{"formula": "CH₃CH₂OH* dissociation to CH₂CH₂OH* + H* on CH₂CHCH₂/Ru(0001) with 2.9 CH₂CHCH₂ species/nm²", "case": "1.02 nm² cell", "xc": "RPBE//rev-vdW-DF2", "remark": "the reactant is unbound in this method, so this means little", "activation energy from the adsorbed reactant [eV]": 1.34}